DFT results

Within PBEsol on r2SCAN+rVV10 geometries, an orthorhombic (Pca2_1) Hf₀.₅Zr₀.₅O₂(111) ferroelectric capacitor with Ru(0001) electrodes at zero bias (6 cation planes thick, ordered alloy, hcp Ru strained to fit the film, abrupt single-domain model, polarization counted from cubic fluorite, with Si in place of all the outermost cations at its top interface, polarized away from the top interface) (remark: not checked against measurements; the film became distorted at an interface) is found to have a top-interface n-type SBH change from its stoichiometric value of -0.15 eV.
Within r2SCAN+rVV10, (0001)-oriented wurtzite Al₀.₆₇Sc₀.₃₃N between shorted (111)-oriented aluminum electrodes (8 cation planes thick, ordered alloy with zigzag chains of the rarer cation, fcc Al strained to fit the film, abrupt single-domain model, with 1/3 H added for each outermost cation at its top interface, polarized away from the top interface) (remark: not checked against measurements; an electrode reconstructed; an electrode reconstructed in the reference capacitor) is found to have a top-interface n-type SBH change from its stoichiometric value of 0.04 eV.
an orthorhombic (Pca2_1) Hf₀.₅Zr₀.₅O₂(001) ferroelectric capacitor with Mo(110) electrodes at zero bias (8 cation planes thick, ordered alloy, bcc Mo strained to fit the film, single domain, polarization counted from cubic fluorite, with Si in place of all the outermost cations at its top interface, polarized toward the top interface) was studied in RPBE on r2SCAN+rVV10 geometries (remark: not checked against measurements; an interface reacted), where its top-interface n-type SBH change from its stoichiometric value equals -0.50 eV.
an orthorhombic (Pca2_1) Hf₀.₅Zr₀.₅O₂(001) ferroelectric capacitor with W(110) electrodes at zero bias (8 cation planes thick, ordered alloy, bcc W strained to fit the film, abrupt single-domain model, polarization counted from cubic fluorite, with Ti in place of all the outermost cations at its top interface, polarized away from the top interface) was studied in LDA on r2SCAN+rVV10 geometries (remark: not checked against measurements), where its top-interface n-type SBH change from its stoichiometric value equals 0.19 eV.
Within r2SCAN+rVV10, (0001)-oriented wurtzite Al₀.₆₇Sc₀.₃₃N between shorted (111)-oriented platinum electrodes (8 cation planes thick, ordered alloy with zigzag chains of the rarer cation, fcc Pt strained to fit the film, abrupt single-domain model, with 1/3 N added for each outermost cation at its top interface, polarized toward the top interface) (remark: not checked against measurements) is found to have a top-interface n-type SBH change from its stoichiometric value of -0.04 eV.
a short-circuited thin-film capacitor of (001)-oriented P4mm BaTiO₃ contacted by the SrO planes of two SrRuO₃(001) electrodes (17 cation planes thick, ending in TiO2, cubic perovskite SrRuO3 strained to fit the film, abrupt single-domain model, with Zr in place of all the outermost cations at its top interface, polarized away from the top interface) was studied in PBEsol on r2SCAN+rVV10 geometries (remark: not checked against measurements; a band edge is near the Fermi level in r2SCAN+rVV10, so carriers may spill into the film), where its top-interface n-type SBH change from its stoichiometric value equals -0.21 eV.